Computed values

At the RPBE//rev-vdW-DF2 level, *NH₃ → *NH₂ + *H on N(CH₃)₂*-precovered Mo(110), 2.7 N(CH₃)₂* nm⁻² (cell cross-section 1.12 nm^2) (remark: not checked against measurements) shows a reaction energy at infinite separation of the adsorbed species of -0.99 eV.